Calculated properties

[GGA-PBEsol] hexagonal Al3Ru3W2 (#187): single-crystal elastic constant C44 = 49.55 GPa, νH = 0.359, speed of sound (longitudinal, polycrystalline) = 5.486 km/s, transverse acoustic velocity vT in polycrystalline form = 2.574 km/s, Debye temperature from elastic wave velocities = 355.6 K
[r²SCAN+rVV10] tetragonal MnScAsO (#129), -0.5% (001) biaxial strain: net spin moment = 0.84 μ_B/atom
[GFN1-xTB (tight binding)] hcp Ag (P63/mmc), -1% biaxial strain in the (11-20) plane: strain energy per atom = 1.651 meV atom⁻¹, direction-averaged in-plane stress σip (positive for tension) = -1.288 GPa
[r²SCAN] InGa5Bi6 (P3m1), at 2 GPa (remark: without LO-TO splitting): maximum zone-center phonon frequency (no LO-TO splitting) = 195 cm-1
[GGA-PBEsol] cubic InSr3O (#221), biaxially strained by +2% in the (001) plane, cell otherwise fixed: density of states within about 0.2 eV of the Fermi energy = 0.945 states/eV per atom, direction-averaged ωp = 2.852 eV, intraband plasma energy for polarisation parallel to the basal plane = 2.781 eV, c-axis Drude plasma frequency = 2.989 eV, direction-averaged ρλ = 22.33 10⁻¹⁶ Ω m², basal-plane ρλ = 24.18 10⁻¹⁶ Ω m²
[HISS] Mo2WRu3Ni6 (C2/m): mean atomic volume = 12.1 A^3/atom
[r²SCAN+rVV10] monoclinic WSSe (#12): lowest q = 0 optical phonon frequency ν_opt (minus sign if imaginary) = -201.7 cm-1
[GGA-PBEsol] Pt2AgB (R3m): single-crystal elastic constant C44 = 51.53 GPa, direction-averaged ωp = 5.343 eV, intraband plasma energy for polarisation parallel to the basal plane = 5.134 eV, c-axis Drude plasma frequency = 5.737 eV, direction-averaged ρλ = 15.48 10⁻¹⁶ Ω m², basal-plane ρλ = 15.84 10⁻¹⁶ Ω m²
[r²SCAN] tetragonal Be4CsAs3 (#123): single-crystal elastic constant C13 = 22.34 GPa, single-crystal elastic constant C33 = 79.43 GPa, single-crystal elastic constant C44 = 33.06 GPa, νH = 0.200, speed of sound (longitudinal, polycrystalline) = 4.792 km/s, transverse acoustic velocity vT in polycrystalline form = 2.933 km/s
[PET-OMAD-S (machine-learned potential)] tetragonal HgCd3Se4 (#121): lowest q = 0 optical phonon frequency ν_opt (minus sign if imaginary) = 32.27 cm-1
[LDA (VWN)] tetragonal Au4V (#139), +1.5% (001) biaxial strain: density of states within about 0.2 eV of the Fermi energy = 0.661 states/eV per atom
[GGA-PBEsol] YBiS3 (P21/m): incompressibility = 62 GPa
[HSE] Zr2TiAl (Fm-3m) (remark: doubtful; without LO-TO splitting): maximum zone-center phonon frequency (no LO-TO splitting) = 278 cm-1
[GGA-PBEsol] monoclinic Au3K2CsBr6 (#12): ω_max(Γ) of the simulation cell = 254.8 cm-1, energy of mixing ΔE_mix (reference states: KAuBr2 and CsAuBr2, both in space group R-3m) = 1.364 meV atom⁻¹
[PET-OMAD-S+D3(BJ) (machine-learned potential)] RuIn3 (P42/mnm), +1% biaxial strain in the (110) plane: mean atomic volume = 21.6 A^3/atom
[PET-OMat-S (machine-learned potential)] Sc2LaAl9 (R-3m): heat of formation = -0.37 eV/atom